DFT results

compound & space group & system & method & remark & result \\
\hline
Al$_{2}$BaCu & R$\bar{3}$m, No. 166 & keeping the BaPtAl$_{2}$ lattice & PBEsol & - & density of states within about 0.2 eV of the Fermi level 0.799 states/eV per atom; mean Fermi velocity 3.956 10⁵ m/s; Drude plasma energy (mean over directions) 4.476 eV; resistivity times mean free path, ρλ (mean over directions) 13.04 10⁻¹⁶ Ω m²; resistivity times mean free path, ρλ (in the basal plane) 11.28 10⁻¹⁶ Ω m²; resistivity times mean free path, ρλ (along c) 18.97 10⁻¹⁶ Ω m² \\
LiBaOH & P4/nmm & - & MACE-MPA-0 (machine-learned potential) & without LO-TO splitting & highest zone-center phonon 882 cm-1 \\